Relaxed structures from a DFT study of InAlP2 (P-4m2) with Ge on 1.56% of the P sites (3.4×10²⁰ cm⁻³); ordered alloy, periodic array of neutral dopants, at the undoped r2SCAN lattice

They can include metastable forms, forms that only their symmetry keeps from distorting, and reference structures, such as a clean host or a free molecule. Many lattices were held, and may come from another functional.

A doped cell (32 Al, 1 Ge, 32 In and 63 P atoms, net moment 1 μB), relaxed in r2SCAN on the undoped crystal's lattice:
128
Lattice="16.0655 0 0 0 16.0655 0 8.0328 8.0328 11.3876" pbc="T T T"
In 4.022 0.008 0.001
In 12.044 0.008 0.001
In 4.022 4.009 0.001
In 12.044 4.009 0.001
In 4.019 8.029 0.002
In 8.033 8.03 0.003
In 12.046 8.029 0.002
In 16.066 8.005 0.007
In 4.019 12.053 0.002
In 8.033 12.052 0.003
In 12.046 12.053 0.002
In 16.066 12.077 0.007
P 8.033 2.008 1.548
P 4.019 6.018 1.549
P 12.046 6.018 1.549
P 16.066 5.958 1.544
P 4.017 10.041 1.549
P 12.049 10.041 1.549
P 16.066 10.041 1.543
P 4.019 14.063 1.549
P 12.046 14.063 1.549
P 16.066 14.124 1.544
P 4.07 2.008 1.556
P 11.996 2.008 1.556
P 8.033 6.021 1.552
P 8.033 10.041 1.552
P 8.033 14.061 1.552
Ge 16.066 2.008 1.686
Al 2.014 6.006 2.845
Al 6.026 6.019 2.848
Al 10.04 6.019 2.848
Al 14.052 6.006 2.845
Al 2.007 10.041 2.841
Al 6.024 10.041 2.845
Al 10.041 10.041 2.845
Al 14.058 10.041 2.841
Al 2.014 14.076 2.845
Al 6.026 14.063 2.848
Al 10.04 14.063 2.848
Al 14.052 14.076 2.845
Al 2.111 18.074 2.902
Al 6.049 18.074 2.854
Al 10.016 18.074 2.854
Al 13.954 18.074 2.902
P 6.023 8.031 4.137
P 10.042 8.031 4.137
P 14.067 8.026 4.126
P 18.064 8.026 4.126
P 6.023 12.051 4.137
P 10.042 12.051 4.137
P 14.067 12.056 4.126
P 18.064 12.056 4.126
P 6.029 4.016 4.151
P 10.037 4.016 4.151
P 14.027 4.028 4.177
P 18.104 4.028 4.177
P 6.029 16.066 4.151
P 10.037 16.066 4.151
P 14.027 16.053 4.177
P 18.104 16.053 4.177
In 4.008 8.027 5.679
In 8.033 8.031 5.687
In 12.058 8.027 5.679
In 16.066 8.028 5.691
In 4.008 12.055 5.679
In 8.033 12.051 5.687
In 12.058 12.055 5.679
In 16.066 12.054 5.691
In 4.034 16.058 5.721
In 8.033 16.065 5.702
In 12.031 16.058 5.721
In 16.066 16.074 5.689
In 4.034 20.09 5.721
In 8.033 20.083 5.702
In 12.031 20.09 5.721
In 16.066 20.073 5.689
P 8.033 6.028 7.247
P 16.066 6.02 7.242
P 8.033 10.041 7.235
P 12.065 10.041 7.221
P 16.066 10.041 7.236
P 20.066 10.041 7.221
P 8.033 14.054 7.247
P 16.066 14.062 7.242
P 12.051 6.036 7.253
P 20.08 6.036 7.253
P 12.051 14.046 7.253
P 20.08 14.046 7.253
P 8.033 18.074 7.255
P 12.039 18.074 7.263
P 16.066 18.074 7.251
P 20.092 18.074 7.263
Al 6.022 6.024 8.535
Al 10.044 6.024 8.535
Al 14.062 6.026 8.542
Al 18.07 6.026 8.542
Al 6.008 10.041 8.508
Al 10.057 10.041 8.508
Al 14.061 10.041 8.534
Al 18.07 10.041 8.534
Al 6.022 14.058 8.535
Al 10.044 14.058 8.535
Al 14.062 14.056 8.542
Al 18.07 14.056 8.542
Al 14.056 18.074 8.545
Al 18.075 18.074 8.545
Al 10.035 18.074 8.556
Al 22.096 18.074 8.556
P 10.067 8.038 9.805
P 14.06 8.035 9.832
P 18.071 8.035 9.832
P 22.064 8.038 9.805
P 10.067 12.044 9.805
P 14.06 12.047 9.832
P 18.071 12.047 9.832
P 22.064 12.044 9.805
P 10.04 16.058 9.842
P 14.059 16.064 9.837
P 18.072 16.064 9.837
P 22.091 16.058 9.842
P 10.04 20.09 9.842
P 14.059 20.084 9.837
P 18.072 20.084 9.837
P 22.091 20.09 9.842
In 8.033 8.094 11.297
In 8.033 11.988 11.297
In 16.066 8.034 11.385
In 16.066 12.047 11.385
